Calculated properties

SiHMe3 adsorbed on bare GaAs(110), 0.74 intact molecules per nm² | r2SCAN+rVV10 | shortest bond from adsorbate H to surface Ga: 1.92 Å | largest change in Si-H bond length on adsorption: 0.056 Å | largest change in Si-C bond length on adsorption: -0.011 Å